Simulation summary

With r2SCAN meta-GGA, we obtain for NiRaIO6 (space group No. 149) a D_calc of 6.17 g/cm3, a decomposition energy (negative if stable) of -30 meV per atom and an E_coh of 3.98 eV/atom.

Calculations on In5AgTe8 (space group No. 111) with r2SCAN+rVV10 yield a D_calc of 5.78 g/cm3, a decomposition energy (negative if stable) of -9 meV per atom and an E_coh of 3.00 eV/atom.